First-principles data

1. ScLa2Y (space group P4/mmm): LDA mean density of states in a window of roughly ±0.2 eV centred on EF 1.384 states/eV per atom, avg. Fermi velocity vF 3.044 10⁵ m/s
2. Cs2SnCl2I2 (space group I4/mmm), +1.6% biaxial strain in the (100) plane: HISS+SOC (remark: without LO-TO splitting) highest Γ-point phonon frequency 112 cm^-1
3. CuAl5 (space group C2/m): EAM (force field) cell volume per atom 15.9 Å³ per atom
4. CuAgCoBr4 (space group I-4), -1.5% uniaxial strain along [110]: r²SCAN maximum local spin moment 2.500 Bohr magnetons, E(ε) − E(0) 0.264 meV per atom, uniaxial tensile stress (negative in compression) -0.204 GPa
5. LiCu2Si (space group Fm-3m): HSE06 theoretical band gap 0.00 eV
6. Ga2Sb (space group P63/mmc), -1.2% uniaxial strain along [0001]: r²SCAN cell volume per atom 21.9 Å³ per atom
7. TiMnRhPb (space group F-43m): vdW-DF3-opt2 mean density of states in a window of roughly ±0.2 eV centred on EF 0.456 states/eV per atom, avg. Fermi velocity vF 1.522 10⁵ m/s
8. RaSrSTe (space group R3m), under uniaxial strain of +1% in the [0001] direction: MS-B86bl E(ε) − E(0) 0.460 meV per atom, uniaxial tensile stress (negative in compression) 0.446 GPa
9. pyrite-type SnN2: PET-OMAD-S (machine-learned potential) cell volume per atom 10.9 Å³ per atom
10. Ba2PtO4 (space group Pbam): PBEsol formation energy -1.81 eV/atom
11. WVIr2 (space group P4/mmm): HSE06 (remark: doubtful: it includes the strain energy of another functional's geometry) formation energy -0.46 eV/atom
12. Pb2AlNbO6 (space group Fm-3m), +3.6% [001]/[110] shear strain: PBEsol0 theoretical band gap 4.43 eV